parallel bilayer of MoSi2N4 sliding from AbBcBbA BcCaCcB to AbBcBbA CaAbAaC stacking, stacking written from the bottom layer up, anion sites capitalized by LDA (remark: not checked against measurements) => lattice constant (fixed at the lone layer's) 2.878 Å, change in the electrostatic potential step (vacuum above minus below) -271.2 mV, switchable 2D polarization (half the magnitude of the change in the vertical dipole per area) 1.201 pC/m, sliding barrier 9.74 meV per unit cell, sliding barrier per area 1.357 meV/Å², peak interlayer shear stress 412 MPa
clean RuAl(110) slab, surface Ru atom (bonded to 6 Al and 4 Ru, and to Ge and Cl of the adsorbate; 0.2 Å above the adsorbate-free surface's top heavy atom) beside reacted GeCl4 (split into ClGe (on Ru) and 3 × Cl (on Al and Ru)), coverage = 1.00/nm2 by r²SCAN+rVV10 (remark: other products may be lower) => shortest bond length Ru-Al 2.55 Å, longest bond length Ru-Al 2.73 Å, shortest bond length Ru-Ru 2.91 Å, longest bond length Ru-Ru 3.13 Å, bond length Ru-Ge (to the adsorbate) 2.42 Å, bond length Ru-Cl (to the adsorbate) 2.47 Å
amorphous In-Ga-Zn-O (In:Ga:Zn = 2:1:3), O atom (neighbours Ga at 1.85 Å (which has 3 O), Zn at 1.90 Å (3 O), Zn at 1.97 Å (4 O); 3.13 Å from the defect) at an O vacancy (charge +1; the missing O was bonded to 1 Ga and 2 Zn; nearest metals Ga at 1.7 Å, Zn at 2.0 Å, Zn at 2.1 Å, Zn at 3.0 Å and Ga at 3.5 Å) by LAK on r²SCAN geometries (remark: a learned potential made the glass; this form is never the stable one in HSE06) => net s spin on the atom (in its PAW sphere) 0.005 electrons, net p spin on the atom (in its PAW sphere) 0.064 electrons
amorphous SiO$_2$ surface at a coverage of 4.1 OH per nm², C atom (in a molecule with no bond to the surface; bonded to H, 2 C and Ru; one of 4 alike) of intact adsorbed tricarbonyl(1,3-cyclohexadiene)ruthenium, coverage = 0.69/nm2 by r²SCAN on r²SCAN+rVV10 geometries (remark: one small patch, and a learned potential made the glass; the surface is metastable, as it has a lower form) => Bader charge of C (ground state) -0.17 e, Bader charge of C (with the core hole, counting its charge) -1.17 e, adsorbate's gain of Bader electrons with the core hole (which overstates the charge transfer) 0.05, range of the initial-state C 1s shifts over the like atoms (highest less lowest) 0.43 eV
amorphous InGaZnO4 of low density (5.53 g/cm³), O atom (bonded to 3 In and 1 Zn; 3.19 Å from the defect) at interstitial H (charge -1; as a hydroxyl; nearest metals Zn at 2.4 Å, In at 2.5 Å, In at 2.5 Å, In at 2.6 Å and Ga at 2.9 Å) by r²SCAN (remark: such values missed their lab check; a learned potential made the glass; it may ionize in a larger cell; metals trap two of the electrons, and in HSE06 such forms are almost never as stable as charge +1) => quadrupole coupling C_Q of ¹⁷O -2.42 MHz, field-gradient asymmetry η 0.30
HF(a) → F(a) + H(a) on the Mo(110) surface predosed with carbon to a coverage of 11.6 atoms/nm², supercell area of 1.12 nm² by harmonic transition-state theory on rev-vdW-DF2 (remark: this method missed its lab check on clean surfaces' barriers; the surface itself rearranges; the layer rearranges into a lower form than its reference; an adsorbed state may be short-lived; the layer has a lower arrangement that the search missed; counts from the reactant's rearranged layer; the search may have missed a lower arrangement of the layer; may include a further rebuilding of the surface) => log10 of the forward rate constant in s⁻¹ (200 °C) 9.2, log10 of the forward rate constant in s⁻¹ (300 °C) 9.8, log10 of the forward rate constant in s⁻¹ (400 °C) 10.3
amorphous indium gallium oxide with an atomic In:Ga ratio of 2:1, In atom (neighbours O at 2.10, 2.10, 2.12, 2.15, 2.27 and 2.56 Å; nearest metal Ga at 3.29 Å), melt-quench model no. 2, without defects by HSE06 ΔSCF on r²SCAN geometries (remark: not checked against measurements; a learned potential made the glass) => core-level In 3d binding-energy shift (relative to its element's mean in the defect-free film) -0.10 eV
isolated neutral Mn–Te atom pair, lowest electronic state found, classical scattering, repulsive part of the potential, Mn projectile on a stationary Te target, lab-frame energy by scalar-relativistic r²SCAN (remark: not checked against measurements) => nuclear stopping cross section (at 143 eV) 275 eV Å², nuclear stopping cross section (at 429 eV) 513 eV Å², nuclear stopping cross section (at 1431 eV) 895 eV Å², nuclear stopping cross section (at 4292 eV) 1410 eV Å²